Calculated properties

lanthanum iron aluminum oxide La$_{2}$FeAlO$_{6}$ in R-3, +1.5% biaxial strain in the (0001) plane by CHGNet 0.3.0 (machine-learned potential) (remark: not the ground state) => strain-induced change in total energy 4.420 meV/atom, mean in-plane stress σ$_{∥}$ (positive = tensile) 4.129 GPa
AgInBi$_{2}$ intermetallic in Immm, -2% biaxial strain in the (001) plane by PBE => a 3.470 Å, unit-cell parameter b 4.584 Å, cell length c 14.25 Å, volumetric mass density 9.387 g/cc, average nearest-neighbor distance 2.996 Å, minimum first-shell distance around Bi 3.118 Å